Relaxed structures from a DFT study of these cases:
- H2 adsorbed on amorphous Si3N4 with 4.3 NH2 and 4.3 NH per nm², carrying the product of N-H* + Ru(acac)2(CO)2 → N-Ru(acac)(CO)2* + Hacac
- the reaction Ru(acac)(CO)2* + H2 → RuH(CO)2* + Hacac on amorphous Si3N4 with 4.3 NH2 and 4.3 NH per nm², carrying the product of N-H* + Ru(acac)2(CO)2 → N-Ru(acac)(CO)2* + Hacac

They can include metastable forms and reference structures, such as a clean host or a free molecule. Learned potentials proposed many of the starting structures, and made any amorphous part.

A slab (C7H62N92O4RuSi62), relaxed in r2SCAN+rVV10 with the first 78 atoms held:
228
Lattice="14.8504 0 0 -0.2059 15.6823 0 0 0 30" pbc="T T F"
H 13.02 4.703 6
H 5.492 12.544 6
H 11.577 2.737 6.169
H 2.224 5.796 6.18
H 4.048 10.578 6.169
H 9.546 13.637 6.18
H 4.895 0.087 6.398
H 6.408 2.757 6.418
H 12.217 7.928 6.398
H 13.73 10.598 6.418
H 0.223 4.558 6.589
H 7.545 12.399 6.589
H 4.157 3.87 6.727
H 11.479 11.711 6.727
H 0.017 7.137 6.786
H 7.34 14.978 6.786
Si 12.192 3.86 6.898
Si 4.664 11.701 6.898
H 9.923 7.277 7.009
H 2.395 15.118 7.009
H 13.265 0.943 7.178
H 5.736 8.784 7.178
N 12.342 7.451 7.282
N 4.814 15.292 7.282
H 1.965 1.413 7.474
N 8.97 2.868 7.483
N 0.587 4.529 7.536
Si 2.178 5.07 7.478
H 9.287 9.254 7.474
N 1.441 10.709 7.483
N 7.909 12.37 7.536
Si 9.501 12.911 7.478
N 3.631 4.099 7.553
H 8.647 6.42 7.608
H 5.314 6.986 7.606
N 10.953 11.94 7.553
H 1.118 14.262 7.608
H 12.636 14.827 7.606
Si 7.124 2.7 7.714
N 10.98 4.927 7.706
Si 14.446 10.541 7.714
N 3.452 12.768 7.706
N 5.484 6.014 7.828
N 12.807 13.855 7.828
Si 10.975 6.671 7.867
Si 13.918 7.426 7.882
Si 3.447 14.512 7.867
Si 6.389 15.267 7.882
N 8.33 5.551 8.019
N 0.802 13.392 8.019
N 13.073 3.293 8.276
N 5.545 11.134 8.276
N 2.119 1.667 8.433
Si 9.514 4.366 8.401
N 9.441 9.508 8.433
Si 1.986 12.207 8.401
N 6.909 1.189 8.522
Si 13.011 1.568 8.501
N 14.232 9.03 8.522
Si 5.483 9.41 8.501
Si 4.238 5.205 8.708
Si 11.56 13.046 8.708
Si 14.318 4.451 8.774
Si 6.811 5.541 8.783
N 2.79 6.118 8.84
Si 6.79 12.292 8.774
Si 14.133 13.382 8.783
N 10.112 13.959 8.84
Si 9.845 1.893 8.914
N 6.641 3.792 8.904
Si 2.317 9.734 8.914
N 13.964 11.633 8.904
N 11.346 1.037 8.985
N 3.818 8.878 8.985
N 14.023 6.166 9.137
N 6.495 14.007 9.137
N 10.729 7.092 9.543
N 3.201 14.934 9.543
Si 3.142 1.03 9.626
N 14.39 1.172 9.559
Si 0.964 2.199 9.617
Si 10.461 8.867 9.629
N 6.862 9.006 9.557
Si 8.284 10.034 9.616
N 9.85 3.392 9.782
Si 2.9 7.544 9.84
N 2.316 11.234 9.782
Si 10.227 15.387 9.838
N 9.03 0.71 9.895
N 1.5 8.552 9.893
N 4.629 1.681 9.997
Si 5.544 3.097 10.043
N 0.45 3.797 10.003
N 11.944 9.527 10
Si 12.866 10.938 10.04
N 7.773 11.632 9.995
Si 7.384 1.089 10.217
Si 14.704 8.925 10.215
N 4.679 4.536 10.347
N 6.427 6.381 10.321
N 12.001 12.376 10.344
N 13.74 14.234 10.316
N 2.155 1.873 10.803
Si 13.815 6.342 10.831
N 9.469 9.706 10.811
Si 6.282 14.189 10.824
Si 14.518 0.04 10.902
Si 6.99 7.872 10.898
N 6.796 2.489 11.095
Si 11.033 6.255 11.104
N 14.111 10.322 11.095
Si 3.5 14.101 11.1
N 6.363 0.115 11.256
N 12.524 5.327 11.293
N 13.681 7.952 11.252
N 4.994 13.172 11.285
Si 10.174 3.407 11.435
Si 2.647 11.257 11.433
Si 5.73 5.359 11.518
N 3.516 7.377 11.462
Si 13.045 13.214 11.508
N 10.851 15.209 11.455
Si 4.928 1.013 11.616
Si 0.707 4.349 11.632
N 0.41 5.988 11.609
N 8.427 7.308 11.63
Si 12.253 8.855 11.614
Si 8.03 12.184 11.618
N 7.727 13.82 11.591
N 0.905 15.139 11.604
N 11.699 2.642 11.777
N 9.961 5.086 11.754
N 4.177 10.501 11.76
N 2.434 12.931 11.76
N 11.082 7.669 12.144
N 3.554 15.507 12.145
Si 4.424 8.801 12.246
N 9.631 12.171 12.248
N 13.708 0.764 12.273
Si 11.961 0.945 12.268
Si 2.692 2.661 12.263
N 2.309 4.33 12.259
N 6.167 8.604 12.257
Si 10.015 10.504 12.264
Si 12.72 3.934 12.373
N 7.176 4.753 12.385
Si 8.531 5.779 12.428
Si 5.204 11.781 12.355
N 14.488 12.591 12.373
Si 0.993 13.62 12.419
N 9.087 2.651 12.518
Si 7.447 3.069 12.55
H 0.55 6.446 12.51
N 1.56 10.502 12.518
Si -0.083 10.909 12.542
Si 10.435 13.769 12.539
H 7.893 14.312 12.465
N 4.342 2.334 12.578
N 14.385 3.483 12.584
Si 3.114 5.925 12.573
N 11.665 10.178 12.585
N 6.865 11.309 12.572
Si 2.143 0.11 12.829
Si 9.474 7.952 12.846
N 4.763 5.629 12.896
N 12.084 13.505 12.901
H 9.48 2.017 13.202
Si 7.182 9.723 13.248
H 1.953 9.865 13.201
N 1.618 1.682 13.296
Si 14.714 1.915 13.272
N 8.953 9.537 13.325
H 4.781 2.574 13.459
H 12.116 10.417 13.461
H 12.417 13.021 13.721
H 5.143 5.372 13.794
N 2.168 6.589 13.845
N 9.453 14.362 13.815
N 11.369 0.973 13.91
N 9.027 6.625 13.885
N 3.852 8.896 13.884
N 1.471 14.474 13.873
N 6.758 2.501 14.036
N 12.151 4.213 13.992
H 11.194 4.541 14.043
H 2.362 7.586 13.968
N 14.082 10.332 14.034
N 4.659 12.099 13.987
H 3.756 12.559 14.024
H 9.671 15.274 14.195
H 6.961 1.55 14.318
H 11.541 1.895 14.304
H 14.242 9.355 14.254
H 4.014 9.831 14.251
H 11.819 0.291 14.511
H 4.255 8.22 14.52
H 5.314 12.645 14.534
H 9.103 13.702 14.492
H 12.732 4.812 14.563
H 9.638 6.237 14.589
H 2.049 14.098 14.611
H 6.88 3.117 14.828
H 14.35 10.883 14.84
N 14.264 1.959 14.919
N 6.726 9.575 14.898
H 13.407 2.42 15.185
H 5.86 9.999 15.196
O 3.095 3.068 15.427
C 2.712 4.15 15.434
H 14.48 1.169 15.508
H 7.475 9.842 15.521
C 0.536 5.631 15.807
Ru 2.344 5.936 15.767
H 6.955 6.948 15.818
O 14.246 5.497 15.882
O 4.386 6.19 16.013
H 2.431 10.564 16.358
O 2.138 7.857 16.474
C 5.007 7.126 16.628
C 6.473 6.901 16.8
C 3.05 8.628 16.932
C 4.401 8.302 17.085
H 6.637 5.902 17.211
C 2.579 10.006 17.288
H 6.933 7.649 17.443
H 5.042 9.043 17.541
H 1.615 9.952 17.794
H 3.297 10.546 17.903

A slab (C2H56N92O2RuSi62), relaxed in r2SCAN+rVV10 with the first 78 atoms held:
215
Lattice="14.8504 0 0 -0.2059 15.6823 0 0 0 30" pbc="T T F"
H 13.02 4.703 6
H 5.492 12.544 6
H 11.577 2.737 6.169
H 2.224 5.796 6.18
H 4.048 10.578 6.169
H 9.546 13.637 6.18
H 4.895 0.087 6.398
H 6.408 2.757 6.418
H 12.217 7.928 6.398
H 13.73 10.598 6.418
H 0.223 4.558 6.589
H 7.545 12.399 6.589
H 4.157 3.87 6.727
H 11.479 11.711 6.727
H 0.017 7.137 6.786
H 7.34 14.978 6.786
Si 12.192 3.86 6.898
Si 4.664 11.701 6.898
H 9.923 7.277 7.009
H 2.395 15.118 7.009
H 13.265 0.943 7.178
H 5.736 8.784 7.178
N 12.342 7.451 7.282
N 4.814 15.292 7.282
H 1.965 1.413 7.474
N 8.97 2.868 7.483
N 0.587 4.529 7.536
Si 2.178 5.07 7.478
H 9.287 9.254 7.474
N 1.441 10.709 7.483
N 7.909 12.37 7.536
Si 9.501 12.911 7.478
N 3.631 4.099 7.553
H 8.647 6.42 7.608
H 5.314 6.986 7.606
N 10.953 11.94 7.553
H 1.118 14.262 7.608
H 12.636 14.827 7.606
Si 7.124 2.7 7.714
N 10.98 4.927 7.706
Si 14.446 10.541 7.714
N 3.452 12.768 7.706
N 5.484 6.014 7.828
N 12.807 13.855 7.828
Si 10.975 6.671 7.867
Si 13.918 7.426 7.882
Si 3.447 14.512 7.867
Si 6.389 15.267 7.882
N 8.33 5.551 8.019
N 0.802 13.392 8.019
N 13.073 3.293 8.276
N 5.545 11.134 8.276
N 2.119 1.667 8.433
Si 9.514 4.366 8.401
N 9.441 9.508 8.433
Si 1.986 12.207 8.401
N 6.909 1.189 8.522
Si 13.011 1.568 8.501
N 14.232 9.03 8.522
Si 5.483 9.41 8.501
Si 4.238 5.205 8.708
Si 11.56 13.046 8.708
Si 14.318 4.451 8.774
Si 6.811 5.541 8.783
N 2.79 6.118 8.84
Si 6.79 12.292 8.774
Si 14.133 13.382 8.783
N 10.112 13.959 8.84
Si 9.845 1.893 8.914
N 6.641 3.792 8.904
Si 2.317 9.734 8.914
N 13.964 11.633 8.904
N 11.346 1.037 8.985
N 3.818 8.878 8.985
N 14.023 6.166 9.137
N 6.495 14.007 9.137
N 10.729 7.092 9.543
N 3.201 14.934 9.543
Si 3.138 1.028 9.632
N 14.394 1.17 9.553
Si 0.963 2.2 9.619
Si 10.46 8.867 9.63
N 6.864 9.008 9.553
Si 8.286 10.037 9.616
N 9.841 3.391 9.782
Si 2.909 7.554 9.822
N 2.322 11.231 9.781
Si 10.222 15.385 9.838
N 9.027 0.713 9.894
N 1.5 8.547 9.889
N 4.623 1.684 9.999
Si 5.537 3.097 10.039
N 0.451 3.8 10.016
N 11.947 9.521 9.997
Si 12.864 10.935 10.038
N 7.772 11.634 9.997
Si 7.379 1.087 10.218
Si 14.704 8.921 10.214
N 6.432 6.388 10.312
N 12 12.374 10.342
N 13.743 14.226 10.312
N 4.669 4.537 10.351
N 2.153 1.888 10.811
Si 13.809 6.333 10.828
N 9.47 9.709 10.81
Si 6.283 14.185 10.826
Si 14.518 0.03 10.891
Si 6.999 7.879 10.898
N 6.773 2.481 11.105
Si 11.03 6.254 11.103
N 14.108 10.314 11.095
Si 3.503 14.097 11.1
N 6.358 0.111 11.254
N 12.522 5.316 11.291
N 13.687 7.944 11.253
N 4.995 13.169 11.287
Si 10.165 3.405 11.435
N 3.547 7.396 11.427
Si 2.651 11.253 11.434
Si 5.741 5.37 11.504
Si 13.046 13.207 11.508
N 10.838 15.205 11.454
Si 4.929 1.017 11.618
N 0.403 5.964 11.618
N 8.436 7.305 11.619
Si 12.257 8.853 11.614
Si 8.03 12.183 11.623
N 7.728 13.82 11.594
N 0.903 15.137 11.609
Si 0.671 4.319 11.665
N 2.433 12.927 11.748
N 11.685 2.636 11.768
N 9.96 5.083 11.754
N 4.178 10.5 11.779
N 11.086 7.666 12.142
N 3.551 15.509 12.141
N 13.686 0.747 12.242
N 9.632 12.169 12.249
Si 11.944 0.936 12.26
Si 2.674 2.633 12.298
N 6.182 8.611 12.255
Si 4.444 8.807 12.261
Si 10.016 10.502 12.268
Si 12.7 3.922 12.379
N 2.257 4.314 12.411
N 7.173 4.754 12.373
Si 8.531 5.78 12.428
Si 5.207 11.784 12.37
N 14.489 12.583 12.364
Si 0.993 13.609 12.414
N 9.075 2.653 12.52
Si 3.132 5.997 12.521
H 0.518 6.45 12.502
N 1.56 10.494 12.512
Si -0.083 10.903 12.54
Si 10.434 13.766 12.545
H 7.893 14.311 12.47
N 4.324 2.326 12.599
Si 7.437 3.072 12.55
N 14.359 3.439 12.603
N 11.667 10.175 12.582
N 6.868 11.309 12.58
Si 2.144 0.084 12.845
Si 9.476 7.949 12.846
N 4.769 5.678 12.874
N 12.084 13.5 12.894
H 9.461 2.006 13.196
H 1.948 9.855 13.195
N 1.602 1.655 13.318
Si 14.682 1.839 13.27
N 8.958 9.532 13.326
Si 7.188 9.726 13.268
H 4.809 2.618 13.443
H 12.125 10.431 13.45
H 5.116 5.313 13.748
H 12.437 13.081 13.741
N 9.459 14.364 13.822
N 11.391 0.978 13.91
N 2.212 6.491 13.864
N 9.021 6.626 13.876
N 3.87 8.839 13.904
N 1.479 14.446 13.869
N 6.733 2.522 14.037
N 12.129 4.218 13.989
H 11.199 4.613 14.049
N 14.082 10.332 14.03
N 4.672 12.101 13.997
H 3.749 12.516 14.062
H 2.39 7.423 14.222
H 14.223 9.352 14.25
H 9.712 15.267 14.208
H 6.845 1.545 14.278
H 11.503 1.921 14.279
H 3.985 9.775 14.285
H 11.898 0.348 14.522
H 4.339 8.191 14.528
H 5.312 12.659 14.548
H 9.129 13.705 14.51
H 12.743 4.718 14.618
H 9.575 6.254 14.632
H 2.023 14.072 14.631
H 6.968 3.083 14.845
H 14.353 10.878 14.838
N 14.21 1.636 14.901
Ru 1.895 4.842 14.891
N 6.71 9.582 14.906
H 5.912 10.109 15.229
H 13.448 2.184 15.27
H 0.131 1.632 15.553
H 7.474 9.656 15.561
C 2.524 3.31 15.732
C 0.346 4.5 15.747
H 2.207 5.651 16.196
O 3.001 2.41 16.271
O 14.208 4.43 16.349

A slab (C2H56N92O2RuSi62), relaxed in r2SCAN+rVV10 with the first 78 atoms held:
215
Lattice="14.8504 0 0 -0.2059 15.6823 0 0 0 30" pbc="T T F"
H 13.02 4.703 6
H 5.492 12.544 6
H 11.577 2.737 6.169
H 2.224 5.796 6.18
H 4.048 10.578 6.169
H 9.546 13.637 6.18
H 4.895 0.087 6.398
H 6.408 2.757 6.418
H 12.217 7.928 6.398
H 13.73 10.598 6.418
H 0.223 4.558 6.589
H 7.545 12.399 6.589
H 4.157 3.87 6.727
H 11.479 11.711 6.727
H 0.017 7.137 6.786
H 7.34 14.978 6.786
Si 12.192 3.86 6.898
Si 4.664 11.701 6.898
H 9.923 7.277 7.009
H 2.395 15.118 7.009
H 13.265 0.943 7.178
H 5.736 8.784 7.178
N 12.342 7.451 7.282
N 4.814 15.292 7.282
H 1.965 1.413 7.474
N 8.97 2.868 7.483
N 0.587 4.529 7.536
Si 2.178 5.07 7.478
H 9.287 9.254 7.474
N 1.441 10.709 7.483
N 7.909 12.37 7.536
Si 9.501 12.911 7.478
N 3.631 4.099 7.553
H 8.647 6.42 7.608
H 5.314 6.986 7.606
N 10.953 11.94 7.553
H 1.118 14.262 7.608
H 12.636 14.827 7.606
Si 7.124 2.7 7.714
N 10.98 4.927 7.706
Si 14.446 10.541 7.714
N 3.452 12.768 7.706
N 5.484 6.014 7.828
N 12.807 13.855 7.828
Si 10.975 6.671 7.867
Si 13.918 7.426 7.882
Si 3.447 14.512 7.867
Si 6.389 15.267 7.882
N 8.33 5.551 8.019
N 0.802 13.392 8.019
N 13.073 3.293 8.276
N 5.545 11.134 8.276
N 2.119 1.667 8.433
Si 9.514 4.366 8.401
N 9.441 9.508 8.433
Si 1.986 12.207 8.401
N 6.909 1.189 8.522
Si 13.011 1.568 8.501
N 14.232 9.03 8.522
Si 5.483 9.41 8.501
Si 4.238 5.205 8.708
Si 11.56 13.046 8.708
Si 14.318 4.451 8.774
Si 6.811 5.541 8.783
N 2.79 6.118 8.84
Si 6.79 12.292 8.774
Si 14.133 13.382 8.783
N 10.112 13.959 8.84
Si 9.845 1.893 8.914
N 6.641 3.792 8.904
Si 2.317 9.734 8.914
N 13.964 11.633 8.904
N 11.346 1.037 8.985
N 3.818 8.878 8.985
N 14.023 6.166 9.137
N 6.495 14.007 9.137
N 10.729 7.092 9.543
N 3.201 14.934 9.543
Si 3.14 1.029 9.63
N 14.393 1.167 9.554
Si 0.963 2.194 9.618
Si 10.459 8.867 9.63
N 6.865 9.009 9.55
Si 8.286 10.038 9.615
N 9.847 3.391 9.783
Si 2.911 7.555 9.822
N 2.324 11.231 9.781
Si 10.222 15.385 9.839
N 9.027 0.713 9.895
N 1.501 8.547 9.888
N 4.624 1.684 10.001
Si 5.539 3.099 10.042
N 0.453 3.793 10.015
N 11.947 9.518 9.997
Si 12.864 10.932 10.037
N 7.771 11.634 9.997
Si 7.379 1.087 10.219
Si 14.705 8.919 10.213
N 6.429 6.392 10.311
N 11.997 12.37 10.341
N 13.734 14.225 10.312
N 4.667 4.537 10.353
N 2.155 1.888 10.81
Si 13.813 6.333 10.828
N 9.47 9.709 10.809
Si 6.283 14.185 10.826
Si 14.512 0.028 10.892
Si 6.999 7.882 10.896
N 6.775 2.483 11.105
Si 11.027 6.256 11.104
N 14.108 10.312 11.092
Si 3.502 14.094 11.099
N 6.358 0.111 11.255
N 12.52 5.32 11.291
N 13.688 7.943 11.254
N 4.994 13.17 11.288
Si 10.163 3.41 11.44
N 3.558 7.407 11.422
Si 2.651 11.251 11.435
Si 5.727 5.384 11.505
Si 13.04 13.204 11.507
N 10.837 15.206 11.455
Si 4.928 1.013 11.619
N 0.409 5.957 11.596
N 8.436 7.307 11.617
Si 12.258 8.852 11.613
Si 8.029 12.183 11.623
N 7.728 13.821 11.592
N 0.899 15.129 11.599
Si 0.679 4.319 11.66
N 2.431 12.925 11.749
N 11.684 2.646 11.797
N 9.955 5.087 11.755
N 4.179 10.504 11.781
N 11.086 7.667 12.144
N 3.547 15.505 12.141
N 13.685 0.75 12.245
N 9.632 12.169 12.246
Si 11.939 0.935 12.27
Si 2.673 2.622 12.303
N 6.185 8.618 12.253
Si 4.447 8.811 12.26
Si 10.017 10.502 12.266
Si 12.702 3.937 12.384
N 7.161 4.759 12.373
Si 8.522 5.783 12.428
Si 5.208 11.786 12.374
N 14.483 12.578 12.362
Si 0.987 13.603 12.409
N 9.071 2.658 12.523
N 2.256 4.302 12.453
Si 3.126 6.038 12.543
H 0.586 6.451 12.472
N 1.56 10.495 12.513
Si -0.084 10.897 12.539
Si 10.43 13.765 12.545
H 7.892 14.309 12.47
N 4.323 2.318 12.604
Si 7.433 3.077 12.551
N 14.365 3.456 12.612
N 11.668 10.177 12.579
N 6.869 11.313 12.583
Si 2.136 0.075 12.836
Si 9.474 7.951 12.846
N 4.766 5.716 12.883
N 12.081 13.502 12.895
H 9.459 2.015 13.202
H 1.946 9.842 13.186
N 1.586 1.641 13.303
Si 14.671 1.854 13.27
N 8.96 9.535 13.326
Si 7.19 9.728 13.269
H 4.8 2.613 13.45
H 12.12 10.421 13.454
H 5.086 5.27 13.73
H 12.428 13.061 13.734
N 2.074 6.504 13.786
N 9.451 14.355 13.822
N 11.363 0.96 13.912
N 9.014 6.629 13.875
N 3.864 8.83 13.897
N 1.464 14.444 13.866
N 6.732 2.529 14.04
N 12.179 4.269 14.011
N 14.079 10.321 14.027
N 4.673 12.102 14.001
H 11.235 4.631 14.082
H 3.749 12.514 14.069
H 2.279 7.399 14.214
H 14.223 9.341 14.241
H 9.689 15.26 14.21
H 6.866 1.557 14.291
H 11.53 1.883 14.304
H 3.985 9.757 14.297
H 11.862 0.309 14.509
H 12.794 4.884 14.53
H 4.3 8.158 14.518
H 9.114 13.691 14.503
H 9.558 6.256 14.638
H 5.314 12.653 14.557
H 2.011 14.068 14.626
H 6.954 3.104 14.842
Ru 2.01 4.727 14.783
H 14.349 10.864 14.838
N 14.124 1.742 14.884
N 6.719 9.576 14.907
H 13.531 2.475 15.243
H 3.504 4.644 15.182
H 5.9 10.064 15.234
H 14.783 1.424 15.576
H 7.479 9.674 15.563
C 1.959 3.061 15.659
O 2.043 2.142 16.351
C 1.791 5.51 16.41
O 1.672 6.038 17.427
